We ran r2SCAN on FeMnSSe(11-20) surface (R3m, no. 160) (t_film = 7.0 Å) and found that its computed band gap is 0.0 eV.

We ran PBE+D3(BJ) on rock-salt aluminium nitride(110) surface (t_film = 7.2 Å) and found that its surface energy γ is 3.9 J/m2.

We ran PBEsol on ZrO2 (P42/nmc) (under -1.2% of biaxial strain in the (001) plane) and found that its lattice parameter along the a axis is 3.544 Å and its unit-cell parameter c is 5.204 Å. In experiments on unstrained ZrO2 (tetragonal, P42/nmc), a = 5.11 Å (face-centred fluorite-type cell).

When a sheet of gold monoiodide (AuI) (P42/ncm, no. 138) (2L) is calculated with r2SCAN+rVV10, the electron effective mass m* is 0.73 m₀.

When Bi replacing Te in Ga4TeSe2S (P3m1, no. 156) (on 1 of 4 sublattice sites) is calculated with MACE-MPA-0+D3(BJ) (machine-learned potential), the energy of substitution is 1.0 eV.

When Ge3STe2 (Cm, no. 8) is calculated with PBEsol, the m_h* (harmonic average over directions) is 0.070 m₀, the shear modulus (VRH average) is 31.58 GPa, the VRH Young's modulus is 76.98 GPa, the Voigt-Reuss-Hill Poisson ratio ν_VRH is 0.219 and the polycrystalline P-wave velocity is 3.859 km s⁻¹.

When SrAgSeF (P4/nmm, no. 129) is calculated with r2SCAN+D3(BJ) (remark: doubtful: it includes the strain energy of another functional's geometry), the formation energy is -2.3 eV/atom.

We ran PET-OMat-S+D3(BJ) (machine-learned potential) on GaAlNP (P3m1) and found that its formation energy is -0.4 eV/atom.

When the (001) face of elemental silver (Ag) (t_film = 6.2 Å) is calculated with PBE, the WF is 4.3 eV. As measured, it has a work function of 4.64 eV (fcc, single crystal, (001) face).

When Pb replacing Al (next to 6 Al, 4 Cu and 4 Ru) in RuCu2Al3 (Pmma, no. 51) (on 1 of 12 sublattice sites) is calculated with PBEsol, the mean density of states in a window of roughly ±0.4 eV centred on E_F is 0.349 states/eV per atom.

We ran rSCAN on GaAlAsSb(11-20) surface (P3m1, no. 156) (t_film = 8.4 Å) (remark: doubtful: it includes the strain energy of another functional's geometry) and found that its surface energy γ is 0.5 J/m2.

When SrB6 (Pm-3m) is calculated with PBEsol+D3 (remark: doubtful: it includes the strain energy of another functional's geometry), the formation energy is -0.5 eV/atom. Experiment gives SrB6 (Pm-3m) a formation enthalpy of -50.4 kcal/mol, or -0.312 eV/atom (298 K).

We ran r2SCAN on a neutral Cl vacancy in Na3Cl2Br (I4/mmm) (30-atom cell) and found that its mean outward NN displacement Δr around the defect is 0.007 Å and its maximum change in position of a host atom is 0.026 Å.

We ran PBE+D3(BJ) on HfTiCl8 (P2, no. 3) and found that its lattice parameter along the a axis is 6.062 Å, its cell length b is 7.342 Å and its unit-cell parameter c is 6.234 Å.

We ran GFN1-xTB (tight binding) on a neutral monovacancy in germanium (Ge) (pure-element reservoirs, 32-atom supercell) (remark: doubtful: it includes the strain energy of another functional's geometry) and found that its energy of formation is 0.6 eV. Measurements on Ge (diamond cubic, Fd-3m) find a vacancy formation energy of 2 eV (approximate, charged vacancies, quenching).

When AgCuIn6(110) surface (C2/m, no. 12) (t_film = 3.9 Å) is calculated with PBEsol, the WF is 4.2 eV.